Computed values

coincidence interface of C54 TiSi2(001) with Ti-terminated TiN(111), 7 surface cells matched to 19, twisted by 4.2°, TiN under -3.1% and -3.6% strain, shortest axis taken as a and longest as c by DFT-PBEsol (remark: not checked against measurements; an idealized interface; the partner is strained, as a thick film wouldn't be; the interface was relaxed in a higher electronic state; its electronic or magnetic state is unsure) → W_cl inside TiSi2 (interfacial TiSi2 layer stays attached) 3.34 J/m^2
H-covered Si(110), reaction SnCl4(g) + H* → SnCl3* + HCl(g) (exchange with a surface group; the two bonds swap partners) at a surface Si atom, 1.25 nm² cell by HSE06-D3(BJ)//r2SCAN+rVV10 with a CCSD(T) cluster correction (remark: not checked against measurements) → E_ads of the unreacted molecule (negative = bound) -0.42 eV, ΔE_rxn from the separated reactants to the separated products -0.20 eV, reaction energy from separated reactants to adsorbed products, before desorption -0.45 eV, ΔE_des of the gaseous product 0.25 eV
aqueous cleavage of the Si-H bond of Si(SiH3)(PH2)(OH)-H (a cluster model of silicon with phosphorus) by F⁻, 3 added explicit waters, c(etchant) = 1 mol/L, along the associative path by ωB97M-V/SMD//B3LYP-D4 (remark: this method missed its lab check; the change with temperature is unreliable; rough, as its top isn't a saddle) → ΔG‡ at 80 °C (maximum rise in G from the reactants or any prior minimum) 94.4 kJ/mol, per-bond log10 TST rate (rate in s⁻¹) for 1 M etchant at T = 80 °C -1.1
alpha-quartz SiO2, vacancy–hydrogen defect pair (V_{Si}–H_{i}), charge 0, spin 1/2, about C1 symmetry, nucleus: O with 2 Si at 1.69 to 1.70 Å, part of the defect, 2.9 Å from the atom with the most spin by DFT-HSE06 → Fermi contact hyperfine coupling a_iso of ¹⁷O 0.64 MHz, oxygen-17 anisotropic hyperfine constant b, defined by A∥ = a + 2b -0.34 MHz, C_Q(¹⁷O) -7.84 MHz, quadrupole asymmetry parameter 0.13, atomic spin population (Voronoi partitioning) 0.000 electrons
gas-phase electron-impact dissociative ionization AlF2Br + e⁻ → F⁺ + AlFBr + 2e⁻ by ωB97M-V//ωB97X-D3(BJ) (remark: not checked against measurements) → thermochemical threshold E_th(0 K) 24.02 eV
perovskite modification of PrScO3, Pnma symmetry, zero-stress reference cell, pseudo-cubic basis c ≥ b ≥ a, single domain, fixed-cell response at 0 K by DFT-PBEsol → smallest principal component of the static permittivity tensor 23.5, middle eigenvalue of ε_static 25.2, static relative permittivity ε_r (maximum principal value) 27.3
otherwise H-terminated Si(001)-(2×1), reaction Si2H6(g) → SiH3* + SiH3* (dissociative adsorption; SiH3 goes to the Si atom and SiH3 to the Sn atom) at the two atoms of one dimer (bare Si and bare Sn), 2.36 nm² supercell by transition-state theory on HSE06-D3(BJ)//r2SCAN+rVV10 with a ωB97M-V cluster correction (remark: r2SCAN+rVV10 missed its lab check on barriers; one fragment hasn't reached its own site) → base-10 logarithm of the rate constant (s⁻¹) at 800 °C, with the adsorbed state as the initial state 10.0, base-10 logarithm of the rate constant (s⁻¹) at 1000 °C, with the adsorbed state as the initial state 10.3
clean (-111) surface of monoclinic ZrO2, ordered monolayer of the sulfonic acid C18H38O3S (R-SO3H → RSO3* + H*, R = octadecyl, H* on a surface anion), packing density 4.51 molecules/nm², 2 per supercell by rev-vdW-DF2 (remark: this kind of calculation missed its lab check; such tilts were far too large) → average chain tilt angle with respect to the surface normal 41 °
amorphous InGaZnO_x (In/Ga/Zn molar ratio 1/1/2), In atom (bonded to 5 O; 3.41 Å from the defect) at interstitial H (charge +1; as a hydroxyl; nearest metals Zn at 2.5 Å, Zn at 2.6 Å, Zn at 2.6 Å, Zn at 2.9 Å and Zn at 3.0 Å) by DFT-r2SCAN (remark: such values missed their lab check, which had only other elements; a learned potential made the glass; includes a lasting rearrangement of the glass) → ¹¹⁵In nuclear quadrupole coupling constant (C_Q) -262 MHz, η (EFG) 0.44
isolated slab with 6 metal-atom layers built from bulk P21/c HfO2 in the (001) orientation, biaxial strain ε = -3%, bare surfaces by one-shot HSE06 on r2SCAN+rVV10 orbitals and geometries (remark: not checked against measurements; the k-mesh can miss a band edge) → bulk-referenced electron affinity (average of the two surfaces) 2.94 eV
gaseous ZnH(SiMe3), name: hydrido(trimethylsilyl)zinc by ωB97M-V//ωB97X-D3(BJ) (remark: not checked against measurements) → vertical IP 8.61 eV, ionization energy (adiabatic) 7.99 eV
an isolated pair of neutral Te and Hg atoms, lowest electronic state found, classical scattering by the repulsive part of the potential, Te striking Hg at rest, by laboratory energy by scalar-relativistic r2SCAN (remark: not checked against measurements) → nuclear stopping cross-section S_n(E) at E = 164 eV 455 eV Å², nuclear stopping cross-section S_n(E) at E = 491 eV 912 eV Å², nuclear stopping cross-section S_n(E) at E = 1636 eV 1780 eV Å², nuclear stopping cross-section S_n(E) at E = 4908 eV 2990 eV Å²
AlH3F(a) → AlH2F(a) + H(a) on the W(110) facet by RPBE//rev-vdW-DF2 (remark: this method puts whole depositions too far uphill) → Δ_rE for separately adsorbed species -0.23 eV
Si vacancy near the SiO2/Si0.75Ge0.25(001) interface (Si0.75Ge0.25 strained to Si), 8.9 Å into Si0.75Ge0.25 from interface 2, local environment 1 Ge + 3 Si by DFT-r2SCAN (remark: one site in one model; one charge is only metastable; not converged with the cell's size; the same calculation in HSE06 missed its lab check) → thermodynamic charge-state transition energy (+2/+1) from the valence band top of Si0.75Ge0.25 -0.47 eV, thermodynamic charge-state transition energy (+1/0) from the valence band top of Si0.75Ge0.25 -0.14 eV
reaction ZrCl3(OCH2CF3)(g) + e⁻ → ZrCl2(OCH2CF3)⁻(g) + Cl(g) by B2GP-PLYP-D3(BJ)//ωB97X-D3(BJ) (remark: not checked against measurements) → thermochemical threshold E_th(0 K) 3.85 eV
a-InGaZnO4 cooled at a rate of 3 × 10¹² K/s, O atom (neighbours Ga at 1.81 Å (which has 4 O), Ga at 1.89 Å (6 O), In at 2.22 Å (6 O); 2.7 Å from the defect) at interstitial H (charge -1; as H on metal; nearest metals Zn at 1.6 Å, Ga at 2.0 Å, Zn at 2.2 Å, Zn at 2.8 Å and Ga at 2.9 Å) by HSE06 ΔSCF on r2SCAN geometries (remark: not checked against measurements; a learned potential made the glass; usually not the lowest form at this charge; without the cell's charged background, about 0.2 eV higher per unit of positive charge) → O 1s binding energy relative to the average for oxygen in the defect-free film -0.26 eV
amorphous In-Ga-Zn oxide (In:Ga:Zn = 1:1:4), O atom (bonded to 4 Zn; 3.43 Å from the defect) at an O vacancy holding one H (charge +1; as H on metal; the missing O was bonded to 1 Ga and 2 Zn; nearest metals Ga at 1.7 Å, Zn at 1.9 Å, Zn at 2.9 Å, Ga at 3.4 Å and Zn at 3.4 Å) by LAK on r2SCAN geometries (remark: such values missed their lab check; a learned potential made the glass) → ¹⁷O quadrupole coupling C_Q (eQV_zz/h) -2.15 MHz
p(2×1)-O/Mo(110) (0.5 ML, threefold hollow), surface Mo atom (bonded to O and 10 Mo, and to 2 C of the adsorbate; 1.0 Å below the adsorbate-free surface's top heavy atom) beside intact adsorbed (benzene)(1,3-cyclohexadiene)ruthenium, 0.89 nm⁻² coverage by PBEsol ΔSCF on r2SCAN+rVV10 geometries (remark: its lab check passed, but had no case like this; partly dissociated, with a bond stretched by over 18%; at best metastable, as a reacted form is lower) → binding energy of the Mo 3d5/2 photoemission line (zero at the Fermi level, calibrated using one measured line) 227.97 eV, XPS chemical shift of Mo 3d5/2 from the substrate component 0.07 eV
the gas-phase dissociative ionization e⁻ + Ga(SiH3)2 → Ga(SiH3) + SiH3⁺ + 2 e⁻ by r2SCAN-D4//ωB97X-D3(BJ) (remark: not checked against measurements) → thermochemical threshold E_th(0 K) 9.90 eV
e + TaF(NH2) → NH2 + TaF+ + 2e (dissociative ionization, gas phase) by B2GP-PLYP-D3(BJ)//ωB97X-D3(BJ) (remark: not checked against measurements; a ground state's spin is unsure; spin-contaminated) → thermochemical threshold E_th(0 K) 12.14 eV
amorphous InGaZnO_x (In/Ga/Zn molar ratio 3/1/2), O atom (bonded to 2 In and 1 Ga at 1.84 to 2.14 Å), undefected host, quenched structure no. 2 by DFT-r2SCAN (remark: such values missed their lab check; a learned potential made the glass) → ¹⁷O quadrupole coupling C_Q (eQV_zz/h) 5.08 MHz, η (EFG) 0.30
gas-phase dissociative ionization e⁻ + BiPh → Bi⁺ + Ph + 2 e⁻ by CCSD(T)//ωB97X-D3(BJ) (remark: not checked against measurements; an atom's spin-orbit lowering may be too small) → thermochemical threshold E_th(0 K) 9.48 eV
amorphous Al2O3 at zero adsorbate coverage, reaction AlCl3(NH3)* + 3 H* (on O) → Al vacancy holding 3 H + AlCl3(NH3)(g) at a top Al atom (originally bonded to 3 O), 1.11 nm² supercell by ωB97M-V//r2SCAN+rVV10 (remark: not checked against measurements; a state may be metastable; one patch of a glass that a learned potential made) → etch product desorption energy 2.57 eV
H2O on N-terminated ε-TaN(10-11) by detailed balance with unit sticking on rev-vdW-DF2 (remark: this method missed its lab check on binding energies) → log10(k_des/s⁻¹) at 200 °C 2.8, log10(k_des/s⁻¹) at 300 °C 5.0, log10(k_des/s⁻¹) at 400 °C 6.5
the gas-phase reaction GeEt4 → GeHEt3 + C2H4 by CCSD(T)//PBE0-D3(BJ) (remark: not checked against measurements) → one-step enthalpy of the transition state relative to the reactants at 298 K 380.7 kJ/mol
aqueous [Co(C2HO4)(H2O)5]⁺, octahedral, quartet, ligand bound by 1 carboxyl O, protonated at carboxyl O; ligand, in any protonation state: oxalate by ωB97M-V/SMD//B3LYP-D4 with no outer waters → q_IAO(Co) 1.43 e, intrinsic atomic orbital charge on the oxalate ligand -0.80 e, average H2O ligand charge (IAO) 0.07 e, most positive IAO partial charge among the hydrogen atoms 0.435 e, net spin population (α − β) on Co 2.80
gaseous BaCl2, name: barium dichloride by ωB97M-V without VV10//ωB97X-D3(BJ) (remark: not checked against measurements) → electronic contribution to the mean static polarizability 9.88 Å³
tetragonal (P42/nmc) HfO2 with Zr on 50% of the cation sites, stress-free, one quasi-random Hf16Zr16O64 cell by DFT-HSE06 (remark: the same calculation in r2SCAN+rVV10 missed its lab check; functionals disagree widely) → mean static relative permittivity at constant strain 63.0, lowest eigenvalue of the clamped static dielectric tensor 17.8, middle eigenvalue of the static dielectric tensor at fixed strain 85.3, largest eigenvalue of the static dielectric tensor at fixed strain 85.9
4H-SiC (P6_3mc), chromium-on-carbon substitution, site 2a, first coordination shell 4 × Si, average site–Si distance 1.89 Å by DFT-HSE06 (remark: this method missed its lab check) → lowest stable defect charge state -1 e
two-atom system of uncharged C and Ag in free space, lowest-energy electronic solution found, head-on encounter, energy as E_CM by scalar-relativistic ωB97M-V (remark: not checked against measurements) → minimum approach distance at an energy of 1000 eV 0.4129 Å, minimum approach distance at an energy of 3000 eV 0.2656 Å
Nb(N(CH3)2)5* → Nb(N(CH3)2)4* + N(CH3)2* on the Si-terminated NbSi2(10-12) surface by harmonic transition-state theory on rev-vdW-DF2 (remark: this method missed its lab check on barriers; an earlier saddle may be higher) → 200 °C forward rate constant, log10(k/s⁻¹) 6.9, 300 °C forward rate constant, log10(k/s⁻¹) 7.5, 400 °C forward rate constant, log10(k/s⁻¹) 7.9, 300 °C reverse rate constant per site at unit coverages, log10(k/s⁻¹) -9.1, log10 of the fraction of gas-phase collisions with the surface that lead to reaction at 300 °C -2.9
hydroxylated MgO(111), with 13.1 bridging OH per nm², band of the bend of OH bonded to three Mg (the lower in wavenumber of 2 such; 2 modes per cell) at the reacting site after the step O-H* + HfCl4 → O-HfCl3* + HCl, 0.9 nm² surface cell by rev-vdW-DF2 (remark: not checked against measurements; the product may have lower forms; less sure, as it couples to atoms that were held) → infrared band strength per cell for out-of-plane polarisation 15 km/mol